Computed values

1. rocksalt ZnO, stress-free, space group Fm-3m, pseudocubic axes a ≤ b ≤ c: PBEsol (remark: the same calculation in r2SCAN+rVV10 missed its lab check; the relaxation didn't fully converge; the gap is narrow, which makes responses unsure) ratio of the soft-mode dielectric strength to the ionic permittivity along a 1, fraction of the b-axis ionic permittivity due to the soft mode 1, fractional soft-mode contribution to ε_ion along c 1
2. rutile TiO2 with 1 Te for Ti in 8 formula units, stress-free, space group C2/m, the ideal rutile cell's axes a ≤ b: LDA (remark: the same calculation in r2SCAN+rVV10 missed its lab check; functionals disagree on whether it's polar; the gap is narrow, which makes responses unsure; undoped rutile TiO2 comes out much too soft) ratio of the soft-mode dielectric strength to the ionic permittivity along a 0.52, fraction of the b-axis ionic permittivity due to the soft mode 0.52, fractional soft-mode contribution to ε_ion along c 0.34